Compound	Space group	System	Method	Result
gold copper tin antimonide (Au3CuSn2Sb2)	P2	superlattice with 2/2 periodicity	PET-OMAD-S (machine-learned potential)	Voigt–Reuss–Hill shear modulus 23.19 GPa; Hill-averaged Young's modulus 64.04 GPa; Voigt-Reuss-Hill Poisson ratio ν_VRH 0.381; polycrystalline P-wave velocity 3.336 km s⁻¹; vt (polycrystal) 1.464 km s⁻¹; θD from the mean sound velocity 176.2 K
palladium platinum nickel germanide (PdPtNi2Ge4)	Pm	superlattice with 1/1 periodicity	PET-OMat-S (machine-learned potential)	compression modulus 131 GPa
AlGaAsP	Pmm2	superlattice with 4/4 periodicity	DFT-PBE	average distance between Al and its 4 nearest neighbours 2.432 angstrom
indium gallium selenide (InGaSe2)	-	isolated sheet, bilayer, 0° twist, Se atop Ga	PBE+D3(BJ)	unit cell dimension a 3.894 angstrom; average nearest-neighbor distance 2.571 angstrom; separation of the outermost nuclei along the surface normal 13.29 angstrom; vertical separation of the two layer centers 8.168 angstrom